DFT results

* hexagonal Hf1 Ni6 Ta1 (space group P6̄m2): r2SCAN field gradient Vzz (Hf) -10.1 ×10²¹ V/m², field gradient's asymmetry (Hf) 0.00, quadrupole coupling size (Hf) 824 MHz, highest NQR line (Hf) 177 MHz, field gradient Vzz (Ta) -12.5 ×10²¹ V/m², field gradient's asymmetry (Ta) 0.00
* triclinic C₁₀H₁₈N₂O₇Zn (space group P1̄): r²SCAN+rVV10 field gradient Vzz (Zn) -3.49 ×10²¹ V/m², field gradient's asymmetry (Zn) 0.39, quadrupole coupling size (Zn) 10.3 MHz, highest NQR line (Zn) 3.00 MHz
* rhombohedral Al3 Au4 Sc1 (space group R3̄m): r2SCAN field gradient Vzz (Sc) 0.14 ×10²¹ V/m², field gradient's asymmetry (Sc) 0.00, quadrupole coupling size (Sc) 0.766 MHz, highest NQR line (Sc) 0.164 MHz
* orthorhombic S1 Te1 Th1 (space group Pnma): r²SCAN+rVV10 field gradient Vzz (Th) -6.30 ×10²¹ V/m², field gradient's asymmetry (Th) 0.63, quadrupole coupling size (Th) 474 MHz, highest NQR line (Th) 133 MHz, field gradient Vzz (Te) -8.46 ×10²¹ V/m², field gradient's asymmetry (Te) 0.16
* orthorhombic Cu3 Pt1 Ti2 (space group Fddd): r2SCAN field gradient Vzz (Ti) 3.00 ×10²¹ V/m², field gradient's asymmetry (Ti) 0.55, quadrupole coupling size (Ti) 17.9 MHz, highest NQR line (Ti) 3.71 MHz
* Y3CuGa3 (space group C2/m): r2SCAN field gradient Vzz (Cu) 3.47 ×10²¹ V/m², field gradient's asymmetry (Cu) 0.21, quadrupole coupling size (Cu) 18.4 MHz, highest NQR line (Cu) 9.29 MHz
* cubic Ba4 O3 (space group P4̄3m): r²SCAN+rVV10 field gradient Vzz (Ba) 17.6 ×10²¹ V/m², field gradient's asymmetry (Ba) 0.00, quadrupole coupling size (Ba) 100 MHz, highest NQR line (Ba) 50.2 MHz, field gradient Vzz (O) 0.70 ×10²¹ V/m², field gradient's asymmetry (O) 0.00
* rhombohedral Pd1 Rh2 Y4 (space group R3̄m): r2SCAN field gradient Vzz (Rh) -1.23 ×10²¹ V/m², field gradient's asymmetry (Rh) 0.00, field gradient Vzz (Pd) -0.69 ×10²¹ V/m², field gradient's asymmetry (Pd) 0.00, quadrupole coupling size (Pd) 11.0 MHz, highest NQR line (Pd) 3.31 MHz
* triclinic C₁₀H₁₇Cl₅ORuS₂ (space group P1̄): r²SCAN+rVV10 field gradient Vzz (Ru) 3.24 ×10²¹ V/m², field gradient's asymmetry (Ru) 0.89, quadrupole coupling size (Ru) 36.0 MHz, highest NQR line (Ru) 9.69 MHz, field gradient Vzz (O) 0.66 ×10²¹ V/m², field gradient's asymmetry (O) 0.10
* cubic Ni4 Sn4 Sr3 (space group I4̄3m): r2SCAN field gradient Vzz (Sr) -10.5 ×10²¹ V/m², field gradient's asymmetry (Sr) 0.00, quadrupole coupling size (Sr) 77.5 MHz, highest NQR line (Sr) 12.9 MHz, field gradient Vzz (Ni) -0.11 ×10²¹ V/m², field gradient's asymmetry (Ni) 0.00
* monoclinic Au5 Y1 (space group Cm): r2SCAN field gradient Vzz (Y) 0.18 ×10²¹ V/m², field gradient's asymmetry (Y) 0.38
* rhombohedral In1 Ni5 Sr1 (space group R3̄m): r2SCAN field gradient Vzz (In) -0.70 ×10²¹ V/m², field gradient's asymmetry (In) 0.00, quadrupole coupling size (In) 13.1 MHz, highest NQR line (In) 2.18 MHz